Computed values

formula  system  functional  remark  ¹¹⁵In quadrupolar coupling constant C_Q [MHz]
amorphous phase of InGaZnO4 (270 K/ps quench)  In atom (bonded to 5 O; 3.93 Å from the defect) at an O vacancy (charge +2; the missing O was bonded to 2 In and 1 Zn; nearest metals Zn at 2.0 Å, In at 2.5 Å, In at 2.6 Å, Zn at 2.8 Å and Zn at 3.0 Å)  HSE06 on r²SCAN geometries  such values missed their lab check, which had only other elements; a learned potential made the glass; includes a lasting rearrangement of the glass  -218
In2O3 with an amorphous structure  In atom (bonded to 6 O at 2.13 to 2.30 Å), defect-free, quenched sample 1  r²SCAN with semicore states  such values missed their lab check, which had only other elements; a learned potential made the glass  114
amorphous In-Ga-Zn oxide (In:Ga:Zn = 2:1:1)  In atom (bonded to 6 O at 2.12 to 2.48 Å), defect-free, quenched sample 3  HSE06 on r²SCAN geometries  such values missed their lab check, which had only other elements; a learned potential made the glass  162